Computed values

PET-OMat-S (machine-learned potential) gives a vanadium-for-Hf substitution in HfTi3 [#123] (1/8 substitution) a ΔE_sub of 0.27 eV.
optB86b-vdW predicts that a Ge-for-Al substitution (GeAl) in In3AlN4 [#6] (1/4 substitution) (remark: doubtful: it includes the strain energy of another functional's geometry) has a ΔE_sub of 2.88 eV.
LDA predicts that a Hg-for-Ag substitution (HgAg) in AgCu3O2 [#166] (1/4 substitution) has a ΔE_sub of 0.16 eV.
SevenNet-0 (machine-learned potential) gives a Se-for-I substitution (SeI) in Cs2PtIBr3 [#38] (1/4 substitution) a ΔE_sub of 1.08 eV.